DFT results

## PtFe₂Pd (P4/mmm)
mBEEF results
remark: doubtful: the cell and its end members may not have kept one structure
E_mix (ref. PtPd₃ and PtFe₃, both Pm-3m): -166.1 meV/atom